Simulation summary

a-ZrO2 with a crystalline TaTi metal gate, with 2 interfacial O atoms per nm²
functional: r2SCAN with HSE06 band edges
remark: a learned potential made the glass; doubtful
barrier height Φ_Bp: 4.096 eV